Simulation summary

Ca2MnAlAsO3 [P4/nmm] | DFT-r2SCAN | formation enthalpy: -2.52 eV atom⁻¹
BiTi8O7 [Cmmm] | DFT-r2SCAN | density: 5.89 g/cm^3 | energy relative to competing phases: 29 meV atom⁻¹ | cohesive energy per atom: 6.18 eV atom⁻¹ | N(EF): 0.44 per eV per atom
NiScTe [Pnma] | DFT-r2SCAN | density: 7.11 g/cm^3 | energy relative to competing phases: 276 meV atom⁻¹ | cohesive energy per atom: 4.35 eV atom⁻¹ | N(EF): 0.74 per eV per atom
LiLaO2 [P21/c], compare: mixture | DFT-PBEsol | Eg (PBEsol): 3.74 eV
BaGeTeO6 [P312] | r2SCANh | calculated min. direct gap: 5.11 eV | calculated band-gap energy (incl. SOC): 4.95 eV | density: 5.50 g/cm^3 | energy relative to competing phases: -54 meV atom⁻¹
chalcopyrite LiGaTe2 | DFT-HSE06 | calculated band gap: 2.50 eV; vs experimental value: band gap 2.41 eV (chalcopyrite, single crystal, 298 K)
Sb2O3 [Pnn2] | DFT-PBE | formation enthalpy: -1.17 eV atom⁻¹; vs experimental value: Sb4O6 (solid I): formation enthalpy -1417.1 kJ/mol, or -1.4687 eV/atom (298 K)
Cs2SbBr6 [Fm-3m] | r2SCAN+rVV10 | volume: 34.8 Å3/atom
CaRhBi [P-62m] | DFT-r2SCAN | volume: 22.7 Å3/atom
RhAsTe [P213] | DFT-HSE06 | calculated min. direct gap: 1.38 eV
OsGaAl2 [P42/mnm] | DFT-PBE | formation enthalpy: -0.38 eV atom⁻¹
AuHg3As2Cl [R-3m] | r2SCAN+rVV10 | net spin moment: 0.00 Bohr magnetons per atom